Simulation summary

Calculations on MnSb5Zr10 (I422, tetragonal) with r2SCAN yield a mean Bader atomic volume of zirconium of 17.9 Å^3, a mean Bader atomic volume of manganese of 20.1 Å^3 and a mean Bader atomic volume of antimony of 30.1 Å^3.